Simulation summary

Crystal	Symmetry	System	Theory	Remark	Result
hexagonal GaN	-	Mn-B pair (Mn(Ga)–B(Ga)), charge -1, C1 symmetry, atom: the defect's B, with 4 N as neighbours	DFT-r2SCAN	-	on-site IFC along the stiffest principal axis (rest of the lattice fixed) 19.5 eV/Å²; intermediate principal value of the onsite force-constant tensor Φ_ii (all other atoms clamped) 14.6 eV/Å²; lowest eigenvalue of the single-atom Hessian (all other atoms frozen) 13.7 eV/Å²
cubic Y₂O₃	-	Hf-Al pair (Hf(Y)–Al(Y)), charge -1, C1 symmetry, atom: the defect's Al, with 2 O as neighbours	DFT-r2SCAN	-	on-site IFC along the stiffest principal axis (rest of the lattice fixed) 23.5 eV/Å²; intermediate principal value of the onsite force-constant tensor Φ_ii (all other atoms clamped) 13.5 eV/Å²; lowest eigenvalue of the single-atom Hessian (all other atoms frozen) 5.36 eV/Å²
rutile SnO₂	P4₂/mnm	H-Zn pair (Hᵢ–Zn(Sn)), charge -1, C1 symmetry, atom: the defect's H, with 1 O as neighbours	DFT-r2SCAN	-	on-site IFC along the stiffest principal axis (rest of the lattice fixed) 40.6 eV/Å²; intermediate principal value of the onsite force-constant tensor Φ_ii (all other atoms clamped) 4.36 eV/Å²; lowest eigenvalue of the single-atom Hessian (all other atoms frozen) 1.81 eV/Å²; H − D isotopic difference in harmonic zero-point vibrational energy (ZPVE) 90 meV
zinc-blende GaAs	-	O-Be pair (O(As)–Be(Ga)), charge 0, C3v symmetry, atom: the defect's O, with 3 Ga as neighbours	DFT-r2SCAN	-	on-site IFC along the stiffest principal axis (rest of the lattice fixed) 8.93 eV/Å²; intermediate principal value of the onsite force-constant tensor Φ_ii (all other atoms clamped) 8.92 eV/Å²; lowest eigenvalue of the single-atom Hessian (all other atoms frozen) 3.81 eV/Å²
c-BN	-	Mg-C pair (Mg(B)–C(B)), charge 0, Cs symmetry, atom: the defect's C, with 4 N as neighbours	DFT-r2SCAN	-	on-site IFC along the stiffest principal axis (rest of the lattice fixed) 46.2 eV/Å²; intermediate principal value of the onsite force-constant tensor Φ_ii (all other atoms clamped) 37.9 eV/Å²; lowest eigenvalue of the single-atom Hessian (all other atoms frozen) 36.6 eV/Å²
2H-MoS₂	P6₃/mmc	N-F pair (N(S)–F(S)), 2H polytype, at the measured lattice, charge 0, C3v symmetry, atom: the defect's F, with 3 Mo and 1 N as neighbours	DFT-r2SCAN	-	on-site IFC along the stiffest principal axis (rest of the lattice fixed) 11.7 eV/Å²; intermediate principal value of the onsite force-constant tensor Φ_ii (all other atoms clamped) 3.14 eV/Å²; lowest eigenvalue of the single-atom Hessian (all other atoms frozen) 3.07 eV/Å²
beta-Ga₂O₃	C2/m	C-C pair (C(O)–C(O)), charge +1, at a 3-fold site of O, Ci symmetry, atom: the other of the defect's two C, with 1 C and 2 Ga as neighbours	DFT-r2SCAN	-	on-site IFC along the stiffest principal axis (rest of the lattice fixed) 61.9 eV/Å²; intermediate principal value of the onsite force-constant tensor Φ_ii (all other atoms clamped) 15.7 eV/Å²; lowest eigenvalue of the single-atom Hessian (all other atoms frozen) 7.20 eV/Å²
zinc-blende InP	F-43m	interstitial O, charge 0, C1 but nearly Cs symmetry, atom: the defect's O, with 1 P and 1 In as neighbours	DFT-r2SCAN	the defect has a further local mode, which wasn't calculated	on-site IFC along the stiffest principal axis (rest of the lattice fixed) 41.2 eV/Å²; intermediate principal value of the onsite force-constant tensor Φ_ii (all other atoms clamped) 4.48 eV/Å²; lowest eigenvalue of the single-atom Hessian (all other atoms frozen) 0.81 eV/Å²
zircon-type ZrSiO₄	-	H-H pair (Hᵢ–Hᵢ), charge 0, C2 symmetry, atom: the other of the defect's two H, with 1 H and 1 Zr as neighbours	DFT-r2SCAN	-	on-site IFC along the stiffest principal axis (rest of the lattice fixed) 37.3 eV/Å²; intermediate principal value of the onsite force-constant tensor Φ_ii (all other atoms clamped) 3.67 eV/Å²; lowest eigenvalue of the single-atom Hessian (all other atoms frozen) 2.32 eV/Å²; H − D isotopic difference in harmonic zero-point vibrational energy (ZPVE) 74 meV
bixbyite In₂O₃	-	Zn-N pair (Zn(In)–N(O)), charge +3, C1 symmetry, atom: the defect's N, with 2 O and 1 Zn as neighbours	DFT-r2SCAN	-	on-site IFC along the stiffest principal axis (rest of the lattice fixed) 41.8 eV/Å²; intermediate principal value of the onsite force-constant tensor Φ_ii (all other atoms clamped) 29.8 eV/Å²; lowest eigenvalue of the single-atom Hessian (all other atoms frozen) 5.10 eV/Å²
alpha-Ge	-	Si-Sb pair (Si(Ge)–Sb(Ge)), at the measured lattice, charge +1, C3v symmetry, atom: the defect's Si, with 3 Ge and 1 Sb as neighbours	DFT-r2SCAN	-	on-site IFC along the stiffest principal axis (rest of the lattice fixed) 12.9 eV/Å²; intermediate principal value of the onsite force-constant tensor Φ_ii (all other atoms clamped) 12.9 eV/Å²; lowest eigenvalue of the single-atom Hessian (all other atoms frozen) 11.3 eV/Å²
cubic Sc2O3	Ia-3	N on O's site next to N on O's site, charge +1, C2 symmetry, atom: the other of the defect's two N, with 1 N and 3 Sc as neighbours	DFT-r2SCAN	-	on-site IFC along the stiffest principal axis (rest of the lattice fixed) 34.4 eV/Å²; intermediate principal value of the onsite force-constant tensor Φ_ii (all other atoms clamped) 12.2 eV/Å²; lowest eigenvalue of the single-atom Hessian (all other atoms frozen) 4.39 eV/Å²
4H-SiC	P63mc	O on C's site next to interstitial F, 4H polytype, charge 0, Cs symmetry, atom: the defect's F, with 2 Si and 1 O as neighbours	DFT-r2SCAN	may depend on the cell's size and k-points	on-site IFC along the stiffest principal axis (rest of the lattice fixed) 19.7 eV/Å²; intermediate principal value of the onsite force-constant tensor Φ_ii (all other atoms clamped) 12.6 eV/Å²; lowest eigenvalue of the single-atom Hessian (all other atoms frozen) 5.20 eV/Å²
ordered Hf₀.₅Zr₀.₅O₂	Pc	O-Si pair (Oᵢ–Si(Hf)), polar orthorhombic phase, Hf and Zr in alternate (001) planes, charge +2, at a 4-fold site of O, C1 symmetry, atom: the defect's Si, with 4 O as neighbours	DFT-r2SCAN	-	on-site IFC along the stiffest principal axis (rest of the lattice fixed) 46.3 eV/Å²; intermediate principal value of the onsite force-constant tensor Φ_ii (all other atoms clamped) 37.1 eV/Å²; lowest eigenvalue of the single-atom Hessian (all other atoms frozen) 27.2 eV/Å²
monoclinic ZrO₂	P2₁/c	Y-N pair (Y(Zr)–N(O)), charge +3, at a 3-fold site of O, C1 symmetry, atom: the defect's N, with 2 O and 2 Zr as neighbours	DFT-r2SCAN	-	on-site IFC along the stiffest principal axis (rest of the lattice fixed) 43.1 eV/Å²; intermediate principal value of the onsite force-constant tensor Φ_ii (all other atoms clamped) 29.2 eV/Å²; lowest eigenvalue of the single-atom Hessian (all other atoms frozen) 4.81 eV/Å²
cubic diamond (C)	-	C-C pair (Cᵢ–Cᵢ), charge -1, C1 symmetry, atom: the defect's C with the longer distance to its nearest C, with 3 C as neighbours	DFT-r2SCAN	-	on-site IFC along the stiffest principal axis (rest of the lattice fixed) 90.4 eV/Å²; intermediate principal value of the onsite force-constant tensor Φ_ii (all other atoms clamped) 62.5 eV/Å²; lowest eigenvalue of the single-atom Hessian (all other atoms frozen) 20.4 eV/Å²